Computed values

Task: estimate the r2SCAN result for tetragonal Li<sub>2</sub>CoIn (I-4m2, no. 119).
Answer: maximum local magnetic moment 1.88 μB, spontaneous magnetization 0.00 T, absolute DOS spin polarization at E<sub>F</sub> 0.0 % and min(E<sub>non</sub>-FM) − E<sub>FM</sub> -40 meV per magnetic atom

Task: estimate the r²SCAN+rVV10 result for monoclinic Y<sub>5</sub>PtTe<sub>4</sub> (C2/m, no. 12).
Answer: maximum local magnetic moment 0.04 μB, spontaneous magnetization 0.02 T and absolute DOS spin polarization at E<sub>F</sub> 21 %

Q: What does r2SCAN give for rhombohedral CsIrF<sub>6</sub> (R-3, no. 148)?
A: The maximum local magnetic moment is 0.91 μB and the spontaneous magnetization is 0.00 T.

Task: estimate the r2SCAN result for rhombohedral Ba<sub>2</sub>Bi (R-3m, no. 166).
Answer: maximum local magnetic moment 0.06 μB, spontaneous magnetization 0.06 T, absolute DOS spin polarization at E<sub>F</sub> 61 % and min(E<sub>non</sub>-FM) − E<sub>FM</sub> 22 meV per magnetic atom

Task: estimate the r2SCAN result for trigonal LaFeN<sub>2</sub> (P3<sub>1</sub>21, no. 152).
Answer: maximum local magnetic moment 2.92 μB, spontaneous magnetization 0.00 T and min(E<sub>non</sub>-FM) − E<sub>FM</sub> -716 meV per magnetic atom

Task: estimate the r2SCAN result for Tb2MnN3 (Immm) (remark: 4f moments left out).
Answer: maximum local magnetic moment 2.75 μB, spontaneous magnetization 0.00 T and min(E<sub>non</sub>-FM) − E<sub>FM</sub> -220 meV per magnetic atom

Q: What does r2SCAN give for cubic Li<sub>8</sub>NS (Pm-3m, no. 221) (remark: the magnetic order is undecided)?
A: The maximum local magnetic moment is 0.18 μB, the spontaneous magnetization is 0.15 T and the absolute DOS spin polarization at E<sub>F</sub> is 3 %.

Q: What does r2SCAN give for Sr2ThMn2As4 (R-3m)?
A: The maximum local magnetic moment is 4.09 μB, the spontaneous magnetization is 0.00 T and the min(E<sub>non</sub>-FM) − E<sub>FM</sub> is -280 meV per magnetic atom.